DFT results

We ran r2SCAN meta-GGA on Mo2Si (No. 140) and found that its elastic shear modulus is 129 GPa and its modulus of elasticity in tension is 332 GPa.